First-principles data

Calculations on the product complex of the gas-phase ligand exchange Al(CH3)2Cl + BCl3 → Al(CH3)Cl2 + BCl2CH3 (singlet) with ωB97X-D3(BJ) yield an aluminum–carbon distance for the bond that the reaction cleaves of 3.77 Å, a MBO of the Al–C bond that breaks in the reaction of 0.00, a boron–chlorine distance for the bond that the reaction cleaves of 2.01 Å, a MBO of the B–Cl bond that breaks in the reaction of 0.72, a distance between the Al and Cl atoms that become bonded in the reaction of 2.26 Å and a Mayer bond order for the aluminum–chlorine bond established in the course of the reaction of 0.69.